Simulation summary

## BiSc3S6 (bismuth scandium sulfide) (Pnma), (102) surface
r²SCAN results
γ_surf: 0.6 J m⁻²

## Ba4Y2O7 (P21/c)
r²SCAN results
computed bandgap: 3.7 eV